Computed values

formula	symmetry	system	method	remark	result	lab value
SnTeS$_4$	C2/m, #12	two-dimensional crystal, 5 ML	HSE12	doubtful: the cell may not be fully relaxed	computed smallest direct gap 1.668 eV	-
HfV2P	Cmcm	(100) surface, 8.3 Å film	HISS	doubtful: it includes the strain energy of another functional's geometry	surface energy 2.8 J/m²	-
Ga$_2$PtZr$_2$	P4/mbm, #127	(100) surface plane, film thickness 9.7 Å	DFT (r2SCAN)	-	work function 3.6 eV	-
stibnite (Sb$_2$S$_3$)	-	Se at the S position (Se$_\text{S}$) (2-fold site), substituted fraction x = 1/24	DD-r2SCANH	-	computed widest gap near the Fermi level 1.887 eV; computed gap between filled and empty levels 1.887 eV	undoped Sb2S3 (orthorhombic, Pnma): band gap = 1.7 eV (300 K)
AuLaO	P4/nmm, #129	(101) surface plane, film thickness 7.0 Å	DFT (PBEsol)	-	electron affinity 3.1 eV	-
BiSb$_5$Se$_6$Te$_3$	P1, #1	neutral missing Se atom (v$_\text{Se}$) (site 4 of 6), periodic cell with 30 atoms	r2SCAN+D3(BJ)	-	computed widest gap near the Fermi level 0.340 eV; computed gap between filled and empty levels 0.216 eV	-
Zr$_2$Ge	P31m, #157	neutral missing Ge atom (v$_\text{Ge}$) (site 1 of 2), periodic cell with 27 atoms	DFT (r2SCAN)	-	density of states within about 0.4 eV of the Fermi level 0.799 states/eV per atom	-
SrRh2SiGe	P4/nmm	-	PET-OMat-S (machine-learned potential)	-	bulk modulus 110 GPa	-
VMoW$_2$S$_8$	Imm2, #44	-	r2SCAN-L	doubtful	density of states within about 0.4 eV of the Fermi level 0.276 states/eV per atom	-
Cu$_2$Co$_5$	P3m1, #156	Pt at the Co position (Pt$_\text{Co}$) (site 10 of 10), x_Pt = 10%	hybrid DFT (HSE06)	-	density of states within about 0.4 eV of the Fermi level 0.315 states/eV per atom; spin polarisation near the Fermi level -29.53 %; net spin moment of the cell 16.73 μB; largest spin moment on one atom 2.097 μB	-
FeCo3Ni2	P3m1	(11-20) surface, 7.4 Å film	hybrid DFT (HSE06)	-	density of states within about 0.2 eV of the Fermi level 0.228 states/eV per atom; spin polarisation near the Fermi level 20.13 %; largest spin moment on one atom 3.377 μB	-
NiPt$_2$Co$_3$Fe$_2$	C2, #5	-	DFT (PBEsol)	-	lattice constant a 5.149 Å; lattice constant b 5.150 Å; lattice constant c 7.645 Å	-
Ca6MoO8	Fm-3m	neutral Mo interstitial, 30-atom cell, from the pure elements	DFT (PBEsol)	-	defect formation energy 3.1 eV	-
NiRh$_4$Sr$_2$Sb$_3$	P-4m2, #115	neutral Sr antisite on the Rh site (Sr$_\text{Rh}$) (site 3 of 3), periodic cell with 30 atoms	hybrid DFT (HSE06)	-	density of states within about 0.4 eV of the Fermi level 0.379 states/eV per atom; spin polarisation near the Fermi level -18.74 %; largest spin moment on one atom 1.021 μB	-
NiCoV$_2$Si$_2$	R-3m, #166	(11-20) surface plane, film thickness 3.8 Å	DFT (r2SCAN)	doubtful	net moment 0.7 μB per atom	-
LaSF	P-6m2	-	DFT (r2SCAN)	-	lattice constant a 4.138 Å; lattice constant c 4.030 Å	-
Ir$_3$V	P6$_3$/mmc, #194	-	hybrid DFT (HSE06)	-	elastic constant C33 746.7 GPa; elastic constant C44 174.8 GPa; Poisson's ratio (Hill average) 0.257; longitudinal speed of sound in a polycrystal 5.862 km/s; transverse speed of sound in a polycrystal 3.354 km/s; elastic Debye temperature 465.3 K	-
Co$_3$Ti$_2$Sc	P4/mmm, #123	(101) surface plane, film thickness 11.3 Å	vdW-DF2	-	density of states within about 0.2 eV of the Fermi level 1.058 states/eV per atom; largest spin moment on one atom 0.799 μB	-
Li$_2$MgSiS$_4$	I-42m, #121	-	TASK	-	hole mass (harmonic mean over directions) 1.585 m_e	-
Ga$_2$Ni$_3$La$_2$	P2$_1$/m, #11	Al at the Ga position (Al$_\text{Ga}$), substituted fraction x = 1/8	DFT (r2SCAN)	-	density of states within about 0.4 eV of the Fermi level 0.652 states/eV per atom	-
VAlO$_4$	Pnc2, #30	N at the O position (N$_\text{O}$) (next to 2 Al and 1 V), substituted fraction x = 1/16	DFT (PBEsol)	-	net spin moment of the cell 1 μB; largest spin moment on one atom 0.583 μB	-
BaCs$_2$I$_4$	C2/m, #12	(010) surface plane, film thickness 7.6 Å	r2SCAN+D4	doubtful: it includes the strain energy of another functional's geometry	surface energy 0.3 J/m²	-
YSi	P21/m	-	HISS	-	volume 21 Å³ per atom	-
tetragonal CoRh$_2$Sb	-	(100) surface plane, film thickness 7.9 Å	rVV10	-	net moment 0.5 μB per atom	-
Fe$_4$MoHf	F-43m, #216	Sc at the Hf position (Sc$_\text{Hf}$), substituted fraction x = 1/4	PBEsol+DMFT	-	largest lasting moment of a d shell in the paramagnet 0.995 μB; largest instantaneous moment of a d shell 2.066 μB	-
IrRhP4	Pc	-	evGW0@r2SCAN	-	computed band gap 1.2 eV	-
FeCo4Al3	P4/mmm	-	DFT (r2SCAN)	-	density of states within about 0.4 eV of the Fermi level 0.295 states/eV per atom; spin polarisation near the Fermi level 23.33 %; largest spin moment on one atom 3.047 μB	-
TiSiO4	P-421m	(001) surface, 17.1 Å film	MACE-MPA-0+D3(BJ) (machine-learned potential)	-	surface energy 2.4 J/m²	-
LaY4Se5	R-3m	(11-20) surface, 4.0 Å film	DFT (r2SCAN)	-	mean distance to the nearest neighbour 2.780 Å; distance between the film's outermost nuclei 2.810 Å; shortest distance between two atoms 2.723 Å	-
HfZr2	Cmcm	(001) surface, 7.6 Å film	DFT (PBEsol)	-	work function 4.4 eV	-
KGeH$_3$	P2$_1$/m, #11	-	DFT (r2SCAN)	-	volume 17 Å³ per atom	-
wurtzite GaAs	-	Cl at the As position (Cl$_\text{As}$), substituted fraction x = 1/24	hybrid DFT (HSE06)	doubtful: it includes the strain energy of another functional's geometry	substitution energy 2.4 eV	-